{"formula": "MoPd₆Ga", "sg": "P4/mmm", "xc": "r²SCAN", "magnetic moment [μB per atom]": 0.0}
{"formula": "Rh₅PtGa₆", "sg": "Immm", "xc": "r²SCAN", "states at the Fermi level [per eV per atom]": 0.29}